First-principles data

Crystal  System  Functional  Yb effective coordination number  Average first-shell bond length of Yb [Å]  Hf effective coordination number  Average first-shell bond length of Hf [Å]  O effective coordination number  Average first-shell bond length of O [Å]
monoclinic (P21/c) HfO2 with Yb on 6.25% of the cation sites and compensating vacancies on 1.56% of the O sites  stress-free, one quasi-random Hf30Yb2O63 cell  r2SCAN+rVV10  6.3  2.209  6.7  2.125  3.4  2.129